Compound & Symmetry & Case & Theory & Bond length d of the most stretched Ge–Ge pair at a shear strain of 38.5% [Å] \\
\hline
germanium & Fd-3m & pure shear stress on the (111) plane in the [11-2] direction & r2SCAN meta-GGA & 2.548 \\